## Ag3Mg2 (space group I4/mmm)
DFT (r2SCAN) results
modulus of elasticity in shear: 23 GPa
Young modulus: 62 GPa

## TbBr (space group R-3m)
r2SCAN+D4 results
compression modulus: 25 GPa

## Ta3Cr3N (space group Fd-3m)
DFT-PBEsol results
compression modulus: 282 GPa

## BiPd2Te (space group P-6m2), (10-10) surface plane
DFT (r2SCAN) results
surface energy: 0.62 J m⁻²